Compound	Case	Functional	Remark	out-of-plane IR intensity per cell [km/mol]
hydroxylated α-cristobalite SiO$_2$(101) (single silanols, 4.9 OH/nm²)	band of the O-H stretch of hydrogen-bonded OH bonded to Si (the higher in wavenumber of 2 such; one mode per cell) at the reacting site after the step O-SiMe3* + SiH(NMe2)3 → O-SiH(NMe2)2* + SiMe3(NMe2) (earlier: SiMe3(NMe2) binds at O-H and loses NMe2 as HNMe2), lateral cell size 1.6 nm²	DFT-PBEsol	not checked against measurements; the product may have lower forms	17